{"formula": "SnMoTe₄", "sg": "P6̄m2", "case": "neutral V_Sn, 24-atom host supercell, chemical potentials taken from the elemental phases", "xc": "HSE06 hybrid DFT", "remark": "doubtful: it includes the strain energy of another functional's geometry", "ΔEf [eV]": -0.05}
{"formula": "ordered In₀.₈₇₅Ga₀.₁₂₅Te", "sg": "C2", "case": "neutral V_In (site 4 of 5), 32-atom host supercell, chemical potentials taken from the elemental phases", "xc": "SOGGA11", "remark": "doubtful: it includes the strain energy of another functional's geometry", "ΔEf [eV]": 0.39}
{"formula": "Sc₃Pd₂Zn₃", "sg": "P6̄2m", "case": "neutral Znᵢ, 24-atom host supercell, chemical potentials taken from the elemental phases", "xc": "BEEF-vdW", "remark": "doubtful: it includes the strain energy of another functional's geometry", "ΔEf [eV]": -0.24}
{"formula": "Ba₂Mg₁₇", "sg": "R3̄m", "case": "neutral V_Mg (10-fold site), Ba-rich limit, 38-atom supercell", "xc": "MACE-MPA-0 (machine-learned potential)", "ΔEf [eV]": 0.73}
{"formula": "CuZn₂P₂O₈", "sg": "P1̄", "case": "neutral V_O (site 3 of 4), 26-atom host supercell, chemical potentials taken from the elemental phases", "xc": "SevenNet-0 (machine-learned potential)", "ΔEf [eV]": 3.83}
{"formula": "CoPtGe2", "sg": "P21/m", "case": "neutral Ge vacancy (6-fold site), 32-atom cell, from the pure elements", "xc": "MS-B86bl", "remark": "doubtful: it includes the strain energy of another functional's geometry", "ΔEf [eV]": 3.33}
{"formula": "Na₂PtTe₂", "sg": "Cmc2₁", "case": "neutral V_Te (7-fold site), 30-atom host supercell, chemical potentials taken from the elemental phases", "xc": "PET-MAD-S 1.6+D3(BJ) (machine-learned potential)", "ΔEf [eV]": 2.72}
{"formula": "Sr3Pd3Si", "sg": "P-1", "case": "neutral Sr vacancy (next to 5 Pd and 3 Si), 28-atom cell, from the pure elements", "xc": "PET-OMat-S (machine-learned potential)", "ΔEf [eV]": 1.91}
{"formula": "Zr₅CSb₃", "sg": "P6₃/mcm", "case": "neutral Oᵢ, 36-atom host supercell, chemical potentials taken from the elemental phases", "xc": "rMS-RPBEl", "remark": "doubtful: it includes the strain energy of another functional's geometry", "ΔEf [eV]": -1.80}
{"formula": "Pd₆AgBi", "sg": "P4/mmm", "case": "neutral Biᵢ, 32-atom host supercell, chemical potentials taken from the elemental phases", "xc": "r2SCAN meta-GGA", "remark": "doubtful", "ΔEf [eV]": 3.31}
{"formula": "Ti3Si2", "sg": "P4/mbm", "case": "neutral Ti vacancy (6-fold site), 30-atom cell, Ti-rich", "xc": "HSE06 hybrid DFT", "remark": "doubtful: it includes the strain energy of another functional's geometry", "ΔEf [eV]": 3.88}
{"formula": "Sn4Ge9Si3", "sg": "P1", "case": "neutral Si interstitial, 32-atom cell, from the pure elements", "xc": "r2SCAN+D3(BJ)", "remark": "doubtful: it includes the strain energy of another functional's geometry", "ΔEf [eV]": 2.49}
{"formula": "TaSnS₂Se₂", "sg": "P3̄m1", "case": "neutral Sn_Ta, 24-atom host supercell, chemical potentials taken from the elemental phases", "xc": "optB88-vdW", "remark": "doubtful: it includes the strain energy of another functional's geometry", "ΔEf [eV]": 2.21}
{"formula": "LaMnRuP2", "sg": "I-4m2", "case": "neutral P interstitial, 25-atom cell, from the pure elements", "xc": "HSE06 hybrid DFT", "remark": "doubtful: it includes the strain energy of another functional's geometry", "ΔEf [eV]": 1.54}
{"formula": "NiAu₂In", "sg": "P4/mmm", "case": "neutral V_Ni, 32-atom host supercell, chemical potentials taken from the elemental phases", "xc": "SevenNet-l3i5 (machine-learned potential)", "ΔEf [eV]": 0.07}
{"formula": "Ta₄Nb₂C₃", "sg": "P31m", "case": "neutral Nᵢ, 27-atom host supercell, chemical potentials taken from the elemental phases", "xc": "DFT (PBEsol)", "ΔEf [eV]": -2.17}